First-principles data

| compound | space group | case | method | remark | complex binding energy (energy cost of separating the pair) for Al_Hf^{-1} + Mg_Hf^{0} ⇌ (Al_Hf–Mg_Hf)^{-1} [eV] |
|---|---|---|---|---|---|
| polar orthorhombic HfO2 | Pca21 | defect pair of substitutional magnesium on the hafnium site and substitutional aluminum on the hafnium site | DFT (r2SCAN) | the host may rearrange around Al_Hf–Mg_Hf(-1); the host may rearrange around Mg_Hf(0) | 1.17 |